Computed values

According to PBEsol, Mg diffusion along the Σ5 (210)[001] symmetric tilt grain boundary in fcc Ir (remark: the same calculation in r2SCAN missed its lab check) has a ΔE_seg (reference: most stable solute site in bulk Ir, negative = segregation favored) of -0.60 eV.